First-principles data

* Cd2TeSSe4 (C2/m), 2 + 2 superlattice: v2-sregTM (remark: doubtful: the k-mesh, or the interpolation on it, may be too coarse) D(E) averaged from about 0.4 eV below to about 0.4 eV above EF 0.139 states/eV per atom
* WPt2Co (Cmcm): DFT (PBEsol) D(E) averaged from about 0.4 eV below to about 0.4 eV above EF 0.893 states/eV per atom, spin polarization near the Fermi level -15.07 %, maximum local spin moment 0.418 μ_B
* HfVSe2S2 (P3m1, trigonal), 4 + 4 superlattice: rVV10 D(E) averaged from about 0.4 eV below to about 0.4 eV above EF 0.477 states/eV per atom, spin polarization near the Fermi level 71.81 %, maximum local spin moment 1.134 μ_B
* YInAl2 (P4/mmm, tetragonal): hybrid DFT (HSE06) D(E) averaged from about 0.4 eV below to about 0.4 eV above EF 0.318 states/eV per atom
* HfNbCS (P-6m2, hexagonal): DFT (r2SCAN) D(E) averaged from about 0.4 eV below to about 0.4 eV above EF 0.325 states/eV per atom
* Fe2MnPt (P-6m2, hexagonal): DFT (PBEsol) D(E) averaged from about 0.4 eV below to about 0.4 eV above EF 1.200 states/eV per atom, spin polarization near the Fermi level -8.60 %, maximum local spin moment 2.880 μ_B
* TiTaV2Ge2 (P4mm, tetragonal): AM05 D(E) averaged from about 0.4 eV below to about 0.4 eV above EF 0.537 states/eV per atom
* InAg3Sb (Pmmn, orthorhombic): DFT (r2SCAN) D(E) averaged from about 0.4 eV below to about 0.4 eV above EF 0.298 states/eV per atom
* Gd4BiSbO4 (P4/mmm, tetragonal), 1 + 1 superlattice: DFT (PBEsol) D(E) averaged from about 0.4 eV below to about 0.4 eV above EF 0.150 states/eV per atom, spin polarization near the Fermi level -9.90 %, maximum local spin moment 6.831 μ_B
* Ir2Pb3 (P-3m1, trigonal): LAK D(E) averaged from about 0.4 eV below to about 0.4 eV above EF 0.443 states/eV per atom
* TiMgGa (P63/mmc): SOGGA D(E) averaged from about 0.4 eV below to about 0.4 eV above EF 0.665 states/eV per atom
* Mo2RhCu5 (Amm2, orthorhombic): hybrid DFT (HSE06) D(E) averaged from about 0.4 eV below to about 0.4 eV above EF 0.520 states/eV per atom
* BaSrAu3Al4As (Pmm2, orthorhombic), 1 + 1 superlattice: DFT (r2SCAN) D(E) averaged from about 0.4 eV below to about 0.4 eV above EF 0.444 states/eV per atom
* Mn2Co4AlGe (P4/mmm, tetragonal), 1 + 1 superlattice: MGGAC D(E) averaged from about 0.4 eV below to about 0.4 eV above EF 0.518 states/eV per atom, spin polarization near the Fermi level 35.28 %, maximum local spin moment 3.184 μ_B
* WFe3 (Cmcm): TM D(E) averaged from about 0.4 eV below to about 0.4 eV above EF 0.767 states/eV per atom, spin polarization near the Fermi level 15.95 %, maximum local spin moment 2.571 μ_B
* Ta2NiIrP2 (Pmn2_1, orthorhombic), 2 + 2 superlattice: hybrid DFT (HSE06) D(E) averaged from about 0.4 eV below to about 0.4 eV above EF 0.355 states/eV per atom
* CrB (Cmcm): BEEF-vdW D(E) averaged from about 0.4 eV below to about 0.4 eV above EF 0.698 states/eV per atom
* LaZrP2 (R-3m, rhombohedral): DFT (r2SCAN) D(E) averaged from about 0.4 eV below to about 0.4 eV above EF 0.371 states/eV per atom
* ZrTaSeTe3 (P3m1): OFR2 D(E) averaged from about 0.4 eV below to about 0.4 eV above EF 0.441 states/eV per atom
* CoPdMnNi (R-3m, rhombohedral), 2 + 2 superlattice: DFT (PBEsol) D(E) averaged from about 0.4 eV below to about 0.4 eV above EF 1.414 states/eV per atom, spin polarization near the Fermi level -16.20 %, maximum local spin moment 1.791 μ_B
* SrAgAu4 (P-6m2, hexagonal): MS-B86bl D(E) averaged from about 0.4 eV below to about 0.4 eV above EF 0.353 states/eV per atom
* InSnCu2 (P-6m2, hexagonal), 3 + 3 superlattice: DFT (r2SCAN) D(E) averaged from about 0.4 eV below to about 0.4 eV above EF 0.348 states/eV per atom
* B1 ZnTe: DFT (LDA) D(E) averaged from about 0.4 eV below to about 0.4 eV above EF 0.447 states/eV per atom
* Ba2Mg4Au2ZnCd (P4mm, tetragonal), 2 + 2 superlattice: hybrid DFT (HSE06) (remark: doubtful) D(E) averaged from about 0.4 eV below to about 0.4 eV above EF 0.509 states/eV per atom
* RuAl2 (Pnma, orthorhombic): DFT (r2SCAN) D(E) averaged from about 0.4 eV below to about 0.4 eV above EF 0.361 states/eV per atom
* CaMnAsH (P4/nmm, tetragonal): SCAN+rVV10 D(E) averaged from about 0.4 eV below to about 0.4 eV above EF 0.373 states/eV per atom, spin polarization near the Fermi level -15.50 %, maximum local spin moment 2.450 μ_B
* InGaAl2Sb2As2 (P222), 2 + 2 superlattice: OFR2 D(E) averaged from about 0.4 eV below to about 0.4 eV above EF 0.377 states/eV per atom
* Zr4S4Se3Te (P3m1): r2SCAN+D3(BJ) D(E) averaged from about 0.4 eV below to about 0.4 eV above EF 0.217 states/eV per atom
* Ga2B2N3Sb (R3m, rhombohedral): GAM D(E) averaged from about 0.4 eV below to about 0.4 eV above EF 0.102 states/eV per atom
* Cs2NiRhS4 (P2/c, monoclinic), 2 + 2 superlattice: DFT (r2SCAN) D(E) averaged from about 0.4 eV below to about 0.4 eV above EF 0.281 states/eV per atom, spin polarization near the Fermi level 91.48 %, maximum local spin moment 0.951 μ_B
* ZrTiTaVN2 (Pmm2, orthorhombic), 1 + 1 superlattice: HLE17 D(E) averaged from about 0.4 eV below to about 0.4 eV above EF 0.582 states/eV per atom
* LaAg2Al2 (I4/mmm, tetragonal): TM D(E) averaged from about 0.4 eV below to about 0.4 eV above EF 0.636 states/eV per atom